Computed values

According to rev-vdW-DF2 on r²SCAN+rVV10 geometries, one Ar atom on free-standing graphene with a four-atom hole (one C and its three neighbours) (remark: r2SCAN+rVV10 missed its lab check on the few such cases measured; partly strain, at r2SCAN+rVV10's lattice constant) has a ΔE (free gas → permeation TS) of 5.07 eV. At the RPBE-D3(0) on r²SCAN+rVV10 geometries level, a single H2 molecule on free-standing 1H-MoSe2 monolayer with one V_Se in the upper Se layer (remark: r2SCAN+rVV10 missed its lab check on the few such cases measured; one such state, which may not be the lowest) shows a reaction energy for dissociative chemisorption from the gas phase of 0.202 eV. At the HSE06-D3(BJ) on r²SCAN+rVV10 geometries level, one N2 molecule on free-standing monolayer H-phase MoS2 with a hole of one hexagonal ring (three Mo and three S columns) (remark: r2SCAN+rVV10 missed its lab check on the few such cases measured; the empty sheet may be in a higher spin state; one such state, which may not be the lowest) shows an energy with respect to the free gas in the chemisorbed configuration of -1.08 eV. At the RPBE-D3(0) on r²SCAN+rVV10 geometries level, one Xe atom on free-standing monolayer h-BN with a 13-atom hole (the three rings about one B) whose 9 rim atoms each carry one H (remark: r2SCAN+rVV10 missed its lab check on the few such cases measured; partly strain, at r2SCAN+rVV10's lattice constant; only a gas that has settled in a well meets a barrier) shows a ΔE (free gas → permeation TS) of -0.143 eV. At the HSE06-D3(BJ) on r²SCAN+rVV10 geometries level, one NO molecule on free-standing monolayer h-BN with a ten-atom hole (two fused rings) whose 8 rim atoms each carry one H (the relaxed defect's two sides differ, and one is called the upper) (remark: r2SCAN+rVV10 missed its lab check on the few such cases measured; partly strain, at r2SCAN+rVV10's lattice constant) shows a ΔE (free gas → permeation TS) of 0.197 eV and a barrier to pass through the sheet from its deepest physisorption well of 0.337 eV.